The (100) surface of orthorhombic Sb3AsS6 (space group Pmc21) was studied in band alignment in G0W0 (on r²SCAN's bands), where its G0W0 ionization potential equals 6.14 eV and its EA (G0W0) equals 4.65 eV.